* LaCuHf2N4 (space group Cmcm): r2SCAN cell volume per atom 12.7 A^3/atom
* CaMg4Rh2 (space group P42/mnm): r2SCAN cell volume per atom 20.1 A^3/atom